Computed values

Formula & Symmetry & Case & Functional & Remark & Total spin magnetic moment of the cell [μ_B] & Largest atomic spin magnetic moment [μ_B] \\
\hline
K$_4$I$_3$Cl & Pm$\bar{3}$m, No. 221 & selenium replacing chlorine (Se$_{Cl}$), sublattice concentration 1/4 & PBE+D3 & - & 1 & 0.856 \\
ScTaO4 & I41md & neutral Ta-on-Sc antisite, 36-atom cell & DFT-PBE & doubtful: the moment doesn't fit the electron count, so bands are partly filled on this k-mesh & 1.685 & 0.380 \\